DFT results

Q: What does r2SCAN+rVV10 give for LaPtPd4 (#65)?
A: The volume per atom is 18.2 Å^3/atom.

Task: estimate the PET-OMat-S (machine-learned potential) result for Cu_Al× (12-fold site) in IrCu2Al4 (#65) (28-atom cell, from the pure elements).
Answer: formation enthalpy 0.78 eV

Q: What does DFT-r2SCAN give for Se_I in cubic lithium iodide (1 in 27)?
A: The unit-cell edge length a is 5.975 Å, the average distance from the dopant site to its 6 nearest neighbors is 2.712 Å and the change in average atomic volume is -1.071 %.

Q: What does DFT-HSE06 give for Pb substituting for Bi (site 1 of 2) in CaBi2RuO6 (R3) (1 in 6)?
A: The total spin moment ms of the cell is 7 Bohr magnetons and the largest local spin magnetic moment μ_spin is 1.992 Bohr magnetons.

Task: estimate the DFT-r2SCAN result for Sn3Si5C4Ge4 (#8).
Answer: average distance from Si to its 2 nearest neighbors 1.938 Å and average distance from Sn to its 2 nearest neighbors 2.260 Å

Q: What does SevenNet-0 (machine-learned potential) give for Ag_Pt (next to 2 In and 10 Pt) in Pt5In (#189) (1 in 30)?
A: The substitutional energy is 0.25 eV.

Task: estimate the GFN1-xTB (tight binding) result for MgTi2O4 (#141).
Answer: DOS within ~0.4 eV of EF 1.101 states/eV per atom

Q: What does PET-OMat-S (machine-learned potential) give for Hf5MnRh4 (#123)?
A: The volume per atom is 17.0 Å^3/atom.

Q: What does PET-OMAD-S (machine-learned potential) give for Sc2InN3 (Pmmn)?
A: The volume per atom is 11.6 Å^3/atom.

Q: What does WC give for a (110)-oriented YInBi2 surface (#123) (11.8 Å film)?
A: The calculated energy band gap is 0.00 eV.

Q: What does DFT-HSE06 give for Sr2In3GaO8 (R-3m)?
A: The theoretical density is 5.917 g/cm³, the mean NN distance is 2.134 Å, the unit-cell edge length a is 6.654 Å, the unit-cell edge length c is 15.75 Å, the average distance from In to its 6 nearest neighbors is 2.199 Å and the average distance from Ga to its 6 nearest neighbors is 2.058 Å.

Q: What does M11 give for V_O× in BaOsTeO6 (#149) (27-atom cell) (remark: doubtful)?
A: The calculated widest DOS gap near the Fermi level EF is 5.682 eV, the calculated occupied-unoccupied gap is 5.682 eV, the total spin moment ms of the cell is 4 Bohr magnetons and the largest local spin magnetic moment μ_spin is 2.313 Bohr magnetons.

Q: What does DFT (LDA) give for Zn8S5SeTe2 (#156)?
A: The calculated occupied-unoccupied gap is 0.105 eV.

Task: estimate the DFT-PBEsol result for Ga_Si (next to 5 Ni, 2 Pd and 2 Pt) in PtPd2Ni5Si4 (#6) (1 in 8).
Answer: substitutional energy 0.30 eV

Q: What does DFT-r2SCAN give for a (001)-oriented Mn3P surface (#63) (3.4 Å film) (remark: not the ground state)?
A: The work function φ is 3.79 eV.

Task: estimate the DFT-HSE06 result for V_Ni× (site 1 of 2) in RuPtNi2Al4 (#123) (32-atom cell, from the pure elements) (remark: doubtful: it includes the strain energy of another functional's geometry).
Answer: formation enthalpy 0.78 eV

Task: estimate the PET-OMat-S (machine-learned potential) result for Sn substituting for Pt in fluorite-type PtAl2 (Fm-3m) (1 in 16).
Answer: substitutional energy 2.90 eV

Task: estimate the HSEsol result for a (111)-oriented Cs2PoI6 surface (#225) (13.5 Å film).
Answer: ionization energy 6.50 eV

Task: estimate the DFT-HSE06 result for Au substituting for Zn in wurtzite ZnO (P63mc) (1 in 18).
Answer: calculated occupied-unoccupied gap 1.214 eV, total spin moment ms of the cell 1 Bohr magnetons and largest local spin magnetic moment μ_spin 0.369 Bohr magnetons

Q: What does DFT-r2SCAN give for V_Ni× in rubidium nickel tribromide (#194) (30-atom cell) (remark: not the ground state)?
A: The total spin moment ms of the cell is 8 Bohr magnetons and the largest local spin magnetic moment μ_spin is 1.488 Bohr magnetons.

Task: estimate the DFT-PBEsol result for Pb_Ga (site 2 of 2) in InGaPAs (#8) (25% Pb).
Answer: calculated occupied-unoccupied gap 0.000 eV

Task: estimate the LAK result for ordered Sn0.3Ge0.1Si0.6 (#8).
Answer: DOS within ~0.4 eV of EF 0.036 states/eV per atom

Q: What does DFT-r2SCAN give for Y_Sc in lutetium scandate (#194) (1 in 6)?
A: The calculated widest DOS gap near the Fermi level EF is 3.443 eV and the calculated occupied-unoccupied gap is 3.443 eV.

Q: What does SevenNet-0 (machine-learned potential) give for Si6CSn5 (#5)?
A: The Debye temperature derived from elastic moduli is 256.5 K.